DFT results

According to DFT-r2SCAN, Rh_i in amorphous Cu50Zr50 (optimized from starting points in the largest free-volume pockets, avg. over sites) (remark: a learned potential made the glass) has a Bader partial charge of rhodium at the transition state of the lowest-activation-energy hop of -1.57 e, a V_Bader(Rh) at the lowest-barrier saddle point of 22.2 Å3, an on-site magnetic moment of rhodium at the saddle point of the lowest-activation-energy hop of 0.0 μB and a nearest-neighbor distance of Rh at the saddle point of the lowest-barrier hop of 2.47 angstrom.

According to DFT-r2SCAN, F on O's site next to a vacancy of Si in α-quartz SiO2 (space group P3221) (charge +1, C1 symmetry, atom: the defect's O, with 1 O and 1 Si as neighbours) (remark: further local modes may be missing) has an on-site force constant along the stiffest axis (all other atoms fixed) of 33.3 eV/Å², an on-site force constant along the intermediate principal axis (all other atoms fixed) of 19.8 eV/Å² and a smallest eigenvalue of the on-site force-constant matrix with all other atoms held fixed of 7.20 eV/Å².

At the rev-vdW-DF2 level, Rh(acac)2 adsorbed on Rh(111) precovered with 23.5 B per nm² (1.57 nm² cell, acac: acetylacetonate) (remark: the surface itself rearranges; the layer rearranges into a higher form than its reference, and a lower one may exist; the layer has a lower arrangement that the search missed; the search may have missed a lower arrangement of the layer) shows a net Bader charge of the adsorbate of -3.56 e, an adsorbate-induced work function change of -0.96 eV and a harmonic ν_max of the adsorbate of 3059 1/cm.

At the DFT-r2SCAN level, AlN (aluminum nitride) (space group P63mc) (wurtzite phase, under pure shear stress on the (0001) plane in the [1-100] direction) (remark: on a k-mesh that may miss the band edges) shows a calculated E_g at 17.5% strain in shear of 4.28 eV, a calculated E_g at 21% strain in shear of 4.13 eV, a calculated E_g at 24.5% strain in shear of 4.00 eV, a calculated E_g at 28% strain in shear of 3.89 eV, a calculated E_g at 31.5% strain in shear of 3.70 eV and a calculated E_g at 35% strain in shear of 3.36 eV.